First-principles data

## CoCaF5 (space group #8)
r2SCAN+U results
quadrupole coupling size (Co): 191 MHz
highest NQR line (Co): 40.4 MHz

## CaCu4Ga (space group P-6m2)
DFT (r2SCAN) results
quadrupole coupling size (Ga): 18.7 MHz
highest NQR line (Ga): 9.37 MHz

## NaBi3O4Br2 (space group Amm2)
DFT (r2SCAN) results
quadrupole coupling size (O): 4.24 MHz
highest NQR line (O): 1.26 MHz

## NiHI3 (space group #2)
r2SCAN+U+rVV10 results
quadrupole coupling size (H): 0.074 MHz
highest NQR line (H): 0.056 MHz

## Ga4Pd3ScLa2 (space group #115)
DFT (r2SCAN) results
quadrupole coupling size (Sc): 1.46 MHz
highest NQR line (Sc): 0.314 MHz

## CaPdZn3 (space group Cmcm)
DFT (r2SCAN) results
quadrupole coupling size (Pd): 30.6 MHz
highest NQR line (Pd): 9.04 MHz

## Cd2BaAsP (space group #156)
r2SCAN+rVV10 results
quadrupole coupling size (As): 7.34 MHz
highest NQR line (As): 3.67 MHz
field gradient Vzz (P): -1.46 ×10²¹ V/m²
field gradient's asymmetry (P): 0.00

## NbCuO3 (space group #14)
DFT (r2SCAN) results
quadrupole coupling size (Nb): 38.9 MHz
highest NQR line (Nb): 6.07 MHz

## C14H16Cl2PtS2 (space group #2)
r2SCAN+rVV10 results
quadrupole coupling size (Cl): 42.9 MHz
highest NQR line (Cl): 21.6 MHz

## InV2Nb (space group #123)
DFT (r2SCAN) results
quadrupole coupling size (V): 2.77 MHz
highest NQR line (V): 0.594 MHz
field gradient Vzz (In): -9.88 ×10²¹ V/m²
field gradient's asymmetry (In): 0.00
quadrupole coupling size (In): 184 MHz
highest NQR line (In): 30.7 MHz

## HfZrC (space group P3m1)
DFT (r2SCAN) results
quadrupole coupling size (Zr): 4.16 MHz
highest NQR line (Zr): 1.25 MHz
field gradient Vzz (C): 0.18 ×10²¹ V/m²
field gradient's asymmetry (C): 0.00

## CaAl2Br8 (space group C2/m)
r2SCAN+rVV10 results
quadrupole coupling size (Al): 4.79 MHz
highest NQR line (Al): 1.42 MHz

## Cu3Ni2Hf2 (space group #12)
DFT (r2SCAN) results
quadrupole coupling size (Ni): 16.2 MHz
highest NQR line (Ni): 8.15 MHz

## LaTaO4 (space group Pbca)
DFT (r2SCAN) results
quadrupole coupling size (Ta): 1185 MHz
highest NQR line (Ta): 253 MHz

## Y4SnCBi (space group #63)
DFT (r2SCAN) results
quadrupole coupling size (Bi): 177 MHz
highest NQR line (Bi): 29.5 MHz

## MgHf2ZrN (space group P4/mmm)
DFT (r2SCAN) results
quadrupole coupling size (Hf): 3147 MHz
highest NQR line (Hf): 673 MHz
field gradient Vzz (Zr): -11.6 ×10²¹ V/m²
field gradient's asymmetry (Zr): 0.00
quadrupole coupling size (Zr): 49.4 MHz
highest NQR line (Zr): 14.8 MHz